Simulation summary

With HSE06 on r²SCAN geometries, we obtain for an O atom (bonded to 1 In, 1 Ga and 1 Zn at 1.86 to 2.05 Å) in amorphous InGaZnO4 of low density (4.75 g/cm³) (defect-free, quenched sample 2) (remark: such values missed their lab check; a learned potential made the glass) a ¹⁷O quadrupole coupling constant (C_Q) of 4.75 MHz.